First-principles data

| Crystal | Space group | Case | Functional | Remark | Result |
|---|---|---|---|---|---|
| TiGeO₄ | No. 65 | substitutional N impurity at the O site (NO) (next to 2 Ge and 1 Ti), N doping level: 12.5% | r²SCAN | - | net spin magnetization integrated over the cell 1 μ_B |
| Hf₄S₇Se | No. 156 | substitutional As impurity at the S site (AsS) (site 2 of 3), 1 of 21 replaced | PBE+D3(BJ) | doubtful | net spin magnetization integrated over the cell 0.251 μ_B; largest atomic spin magnetic moment 0.040 μ_B |